DFT results

* GaB₂As₂Sb (P3m1, trigonal): GGA-PBE (remark: without LO-TO splitting) maximum zone-center phonon frequency (no LO-TO splitting) 608 cm^-1
* ordered Mo₀.₅W₀.₅S₂ (P-6m2, hexagonal), biaxially strained by +0.5% in the (0001) plane: PET-OMat-S+D3(BJ) (machine-learned potential) (remark: without LO-TO splitting) maximum zone-center phonon frequency (no LO-TO splitting) 458 cm^-1